Simulation summary

Formula; Symmetry; Case; Functional; Result; observed
Er3Ni2Ga4; C2/m; -; r²SCAN; "D_calc 9.16 g/cm3; energy relative to competing phases 10 meV per atom; density of states at the Fermi energy 0.53 per eV per atom"; -
YIr3; R-3m; -; r²SCAN; "D_calc 15.75 g/cm3; energy relative to competing phases 11 meV per atom; atomization energy per atom 7.00 eV/atom; density of states at the Fermi energy 0.91 per eV per atom"; -
SrC4H4O6·H2O; P21; -; r2SCAN+rVV10; "D_calc 2.39 g/cm3; energy relative to competing phases 120 meV per atom; atomization energy per atom 4.93 eV/atom"; -
LuMn3B2; P6/mmm; -; r²SCAN; "D_calc 8.37 g/cm3; energy relative to competing phases 48 meV per atom; atomization energy per atom 4.73 eV/atom; density of states at the Fermi energy 0.50 per eV per atom"; -
Ga2TeS2; I41md; -; r2SCAN+rVV10; "D_calc 4.32 g/cm3; energy relative to competing phases -18 meV per atom; atomization energy per atom 3.61 eV/atom"; -
Mg3HgSe4; I-42m; -; r2SCAN+rVV10; "D_calc 4.58 g/cm3; energy relative to competing phases 31 meV per atom; atomization energy per atom 3.26 eV/atom"; -
Ba2LaSbO6; R-3; -; r²SCAN; "D_calc 6.49 g/cm3; energy relative to competing phases -77 meV per atom; atomization energy per atom 5.62 eV/atom"; -
CoOs; Pmma; -; r²SCAN; "D_calc 16.86 g/cm3; energy relative to competing phases 190 meV per atom; atomization energy per atom 6.23 eV/atom; density of states at the Fermi energy 0.76 per eV per atom"; -
Mn2Fe3Al4; I4/mmm; treated as non-magnetic; r²SCAN; "D_calc 6.21 g/cm3; atomization energy per atom 3.92 eV/atom; density of states at the Fermi energy 1.082 per eV per atom"; -
Ba4ZrTi3O12; I4mm; -; HSE; "D_calc 6.12 g/cm3; energy relative to competing phases 7 meV per atom"; -
Li2SrZn2Si2; R-3m; -; GGA-PBEsol; "D_calc 3.75 g/cm3; energy relative to competing phases -18 meV per atom; density of states at the Fermi energy 0.22 per eV per atom"; -
Zn2Fe3GaO8; R-3m; -; r2SCAN+U; "D_calc 5.51 g/cm3; energy relative to competing phases 4 meV per atom"; -
TiVC2; R-3m; -; r²SCAN; "D_calc 5.39 g/cm3; energy relative to competing phases 25 meV per atom; atomization energy per atom 6.91 eV/atom; density of states at the Fermi energy 0.40 per eV per atom"; -
Li6V2O7; P-1; -; r²SCAN; "D_calc 3.18 g/cm3; energy relative to competing phases 26 meV per atom; atomization energy per atom 4.98 eV/atom"; -
Ca3Pd2As3; Cmcm; treated as non-magnetic; r²SCAN; "D_calc 5.31 g/cm3; atomization energy per atom 3.98 eV/atom; density of states at the Fermi energy 0.287 per eV per atom"; -
Cu2Al2TeSe3; C2; -; r2SCAN+rVV10; "D_calc 4.99 g/cm3; energy relative to competing phases 15 meV per atom; atomization energy per atom 3.93 eV/atom"; -
Ba2NiOsO6; P-3m1; -; r²SCAN; "D_calc 7.72 g/cm3; energy relative to competing phases -20 meV per atom; atomization energy per atom 5.46 eV/atom; density of states at the Fermi energy 0.55 per eV per atom"; -
SrCoRuO5; P21/c; -; r²SCAN; "D_calc 5.58 g/cm3; energy relative to competing phases 60 meV per atom; atomization energy per atom 5.10 eV/atom"; -
Y6O; Pnma; -; r²SCAN; "D_calc 4.67 g/cm3; energy relative to competing phases 67 meV per atom; atomization energy per atom 4.80 eV/atom; density of states at the Fermi energy 0.73 per eV per atom"; -
Mn3GaN; Pm-3m; -; r²SCAN; "D_calc 6.52 g/cm3; energy relative to competing phases -13 meV per atom; atomization energy per atom 3.87 eV/atom; density of states at the Fermi energy 0.53 per eV per atom"; -
ullmannite-type IrSbSe; -; -; r2SCAN+rVV10; "D_calc 10.92 g/cm3; energy relative to competing phases -129 meV per atom; atomization energy per atom 4.92 eV/atom"; density 11.04 g/cm³ (pyrite type, 298 K, ordered, X-ray density)
BaAs8; P-1; -; r²SCAN; "D_calc 5.05 g/cm3; energy relative to competing phases 2 meV per atom; atomization energy per atom 3.14 eV/atom"; -
SnP2S6; R3; -; vdW-DF-cx; "D_calc 3.10 g/cm3; energy relative to competing phases -20 meV per atom"; -
Sr5V3O12Cl; P63/m; -; r²SCAN; "D_calc 4.12 g/cm3; energy relative to competing phases -14 meV per atom; atomization energy per atom 5.92 eV/atom"; -
Sc12Ni5Sb; Immm; -; r²SCAN; "D_calc 4.47 g/cm3; energy relative to competing phases -5 meV per atom; atomization energy per atom 4.55 eV/atom; density of states at the Fermi energy 0.78 per eV per atom"; -
CsHg2Tl9; I41/amd; -; r²SCAN; "D_calc 10.22 g/cm3; energy relative to competing phases 19 meV per atom; atomization energy per atom 1.76 eV/atom; density of states at the Fermi energy 0.55 per eV per atom"; -
Sc7Ru2Te2; Imm2; -; HSE; "D_calc 5.31 g/cm3; energy relative to competing phases 47 meV per atom"; -
trirutile Fe2TeO6; -; -; r²SCAN; "D_calc 5.75 g/cm3; energy relative to competing phases -74 meV per atom; atomization energy per atom 4.61 eV/atom"; -
Ni4Al3Ge; R3; -; r²SCAN; "D_calc 6.69 g/cm3; energy relative to competing phases 29 meV per atom; atomization energy per atom 4.70 eV/atom; density of states at the Fermi energy 0.24 per eV per atom"; -
Ba2Nb2O7; P-1; -; r²SCAN; "D_calc 4.82 g/cm3; energy relative to competing phases 100 meV per atom; atomization energy per atom 6.43 eV/atom"; -
tetragonal perovskite BaTiO3; -; -; r2SCAN+rVV10; "D_calc 6.05 g/cm3; energy relative to competing phases -47 meV per atom; atomization energy per atom 6.63 eV/atom"; density 5.9 g/cm³ (single crystal, given as specific gravity)
TiAlGe; Cmcm; -; r²SCAN; "D_calc 5.20 g/cm3; energy relative to competing phases 46 meV per atom; atomization energy per atom 4.50 eV/atom; density of states at the Fermi energy 0.39 per eV per atom"; -